We ran HSE06@PBE on Al1 O3 Y1 (space group Imma, orthorhombic) (under biaxial strain of -2% in the (001) plane) and found that its computed band gap is 6.2 eV.

We ran LDA on ordered NiGe0.25Si0.75 (space group Pm, monoclinic) (+1.5% strain applied along the [001] axis) and found that its N(E) within ~0.2 eV of EF is 0.283 states/eV per atom, its strain-induced change in total energy is 1.369 meV per atom and its uniaxial stress σ (positive in tension) is 2.242 GPa.

We ran GGA-PBEsol on Co1 Ge2 Ni1 (space group Pmn21, orthorhombic) and found that its N(E) within ~0.2 eV of EF is 0.399 states/eV per atom.

We ran rSCAN on ordered Sc0.5Al0.5N (space group P4/mmm, tetragonal) (+2% strain applied along the [100] axis) (remark: without LO-TO splitting) and found that its highest Γ-point phonon frequency is 664 cm^-1.

When O6 Sn1 Sr2 Ti1 (space group P4/mmm, tetragonal) is calculated with GGA-PBE, the atomic volume is 13 Å³/atom.

We ran GGA-PBE on a sheet of MnFeTe2 (-2% uniaxial strain in its plane, at right angles to a shortest lattice vector) and found that its work function Φ is 4.3 eV.

When NaLiO (space group P63/mmc) is calculated with LDA, the formation enthalpy is -1.7 eV atom⁻¹.

When ZrTiSi2O8 (space group P321) (P321 order with 0% unlike pairs) is calculated with MACE-MPA-0 (machine-learned potential), the formation enthalpy is -3.0 eV atom⁻¹.

When Ca1 Mn4 O8 (space group R-3m, rhombohedral) is calculated with r²SCAN, the N(E) within ~0.4 eV of EF is 0.266 states/eV per atom, the electron spin polarization in an energy window around EF is -96.26 % and the largest on-site spin moment is 2.443 Bohr magnetons.

When InNbO4 (space group P-4m2) (at 4 GPa) is calculated with GGA-PBEsol, the hole eff. mass (directional harmonic avg.) is 1.516 m_e.

When Mg3ZnO4 (space group R-3m) (-1% uniaxial strain along [11-20]) is calculated with r²SCAN, the atomic volume is 9 Å³/atom.

We ran AM05 on RuTa3O8 (space group R-3) (remark: doubtful: the average over energy may be far from the value at the Fermi level itself, and can even change the other way) and found that its N(E) within ~0.4 eV of EF is 0.446 states/eV per atom.

We ran PET-OMAD-S (machine-learned potential) on As1 Ba1 I1 Sr1 (space group R3m, rhombohedral) (remark: without LO-TO splitting) and found that its highest Γ-point phonon frequency is 144 cm^-1.

We ran r²SCAN on N4 Sn3 (space group I-43d, cubic) and found that its E − E(P31c) is 12.90 meV per atom.

We ran PET-OMat-S (machine-learned potential) on Co1 Ni1 Ru1 (space group Imm2, orthorhombic) and found that its GH is 119.8 GPa, its VRH Young's modulus is 300.4 GPa, its Hill-averaged Poisson ratio is 0.254, its longitudinal sound speed in the polycrystalline material is 5.903 km/s, its transverse elastic wave velocity in the polycrystal is 3.390 km/s and its Debye temperature ΘD from the average sound velocity is 495.0 K.

When C1 In2 S1 (space group P3m1, trigonal) (under biaxial strain of +1% in the (0001) plane) is calculated with r2SCAN+D3(BJ), the strain-induced change in total energy is 2.289 meV per atom and the avg. in-plane stress (+ = tension) is 1.775 GPa.